At the r2SCAN+rVV10 level, interstitial H in Mg3CdTe4 (space group P-43m) (an ordered alloy) shows a distance from the H atom to its nearest neighbour, Te (charge +1) of 1.70 Å.